Calculated properties

DFT-PBEsol gives AgNi$_{2}$InSb (P3m1) (on the lattice of CoNi2InSb) a density of states within about 0.2 eV of the Fermi level of 0.332 states/eV per atom, a Drude plasma energy (mean over directions) of 5.341 eV, a Drude plasma energy (in the basal plane) of 6.014 eV, a Drude plasma energy (along c) of 3.640 eV, a resistivity times mean free path, ρλ (mean over directions) of 12.60 10⁻¹⁶ Ω m² and a resistivity times mean free path, ρλ (in the basal plane) of 10.39 10⁻¹⁶ Ω m².

r²SCAN+rVV10 predicts that Li$_{2}$RhIn (F$\bar{4}$3m) has a density of states within about 0.2 eV of the Fermi level of 0.336 states/eV per atom and a mean Fermi velocity of 7.967 10⁵ m/s.

DFT-r2SCAN predicts that Cd$_{3}$ZnIn$_{2}$ (P4/mmm) has a density of states within about 0.2 eV of the Fermi level of 0.353 states/eV per atom, a Drude plasma energy (mean over directions) of 9.329 eV, a Drude plasma energy (in the basal plane) of 9.702 eV, a Drude plasma energy (along c) of 8.537 eV, a resistivity times mean free path, ρλ (mean over directions) of 8.514 10⁻¹⁶ Ω m² and a resistivity times mean free path, ρλ (in the basal plane) of 8.043 10⁻¹⁶ Ω m².

DFT-r2SCAN predicts that Sc$_{2}$CrMn$_{2}$Fe (C2/m) (remark: doubtful) has a density of states within about 0.2 eV of the Fermi level of 0.769 states/eV per atom, a spin polarisation near the Fermi level of -52.26 % and a largest spin moment on one atom of 3.212 μB.

vdW-DF predicts that inverse Heusler Fe$_{2}$NiSi has a density of states within about 0.2 eV of the Fermi level of 0.769 states/eV per atom, a mean Fermi velocity of 3.273 10⁵ m/s, a spin polarisation near the Fermi level of -43.11 % and a largest spin moment on one atom of 2.671 μB.

DFT-r2SCAN predicts that Cu$_{2}$MoBr$_{6}$ (R$\bar{3}$) (+2.4% biaxial strain in the (0001) plane) has a density of states within about 0.2 eV of the Fermi level of 0.614 states/eV per atom, a spin polarisation near the Fermi level of 98.93 % and a largest spin moment on one atom of 2.007 μB.

DFT-HSE06 predicts that BaAgAl (P4/nmm) (on the lattice of BaAgSn) has a density of states within about 0.2 eV of the Fermi level of 0.855 states/eV per atom.

DFT (LDA) gives CoSiN$_{2}$ (P6$_{3}$/mmc) (on the lattice of CoCN2) a density of states within about 0.2 eV of the Fermi level of 0.733 states/eV per atom.

r²SCAN+rVV10 predicts that BaCdGa$_{3}$ (I$\bar{4}$m2) has a density of states within about 0.2 eV of the Fermi level of 0.321 states/eV per atom.

DFT-PBEsol predicts that TiAgAl$_{3}$ (P3m1) has a density of states within about 0.2 eV of the Fermi level of 0.637 states/eV per atom, a shear modulus (Hill average) of 38.19 GPa, a Young's modulus (Hill average) of 101.0 GPa, an elastic constant C11 of 148.3 GPa, an elastic constant C12 of 69.20 GPa and an elastic constant C13 of 59.70 GPa.

BEEF-vdW predicts that HfTi2GaB (P4/mmm) has a density of states within about 0.2 eV of the Fermi level of 0.649 states/eV per atom, a shear modulus (Hill average) of 92.43 GPa, a Young's modulus (Hill average) of 223.4 GPa, an elastic constant C11 of 296.2 GPa, an elastic constant C12 of 46.16 GPa and an elastic constant C13 of 36.36 GPa.

DFT-HSE06 predicts that ZnScSe2 (R-3m) has a density of states within about 0.2 eV of the Fermi level of 0.392 states/eV per atom and a mean Fermi velocity of 4.297 10⁵ m/s.

DFT-r2SCAN gives CdCuOS (P4/nmm) (+1.5% biaxial strain in the (100) plane) a density of states within about 0.2 eV of the Fermi level of 0.242 states/eV per atom, an energy relative to the unstrained cell of 2.027 meV/atom and a mean in-plane stress, positive in tension of 1.522 GPa.

PBEsol+SOC predicts that W$_{3}$Mo (Cmmm) (on the lattice of W3Cr) has a density of states within about 0.2 eV of the Fermi level of 0.483 states/eV per atom.

DFT-HSE06 predicts that HfIrSn (F-43m) has a density of states within about 0.2 eV of the Fermi level of 1.004 states/eV per atom, a mean Fermi velocity of 3.343 10⁵ m/s, a shear modulus (Hill average) of 44.26 GPa, a Young's modulus (Hill average) of 121.5 GPa, an elastic constant C11 of 237.1 GPa and an elastic constant C12 of 120.8 GPa.

rSCAN gives Na$_{3}$Au$_{2}$I (P4/mmm) a density of states within about 0.2 eV of the Fermi level of 0.121 states/eV per atom.